DFT results

According to GAM, B$_{2}$NP in Pmc2$_{1}$, No. 26 (ε$_{biax}$ = -1.2% in the (100) plane) has an energy relative to the unstrained cell of 5.222 meV/atom and a mean in-plane stress, positive in tension of -7.728 GPa.

At the PET-OMat-S (machine-learned potential) level, SnPb$_{2}$SeTe$_{2}$ in Imm2, No. 44 shows a volume of 32.9 Å³ per atom.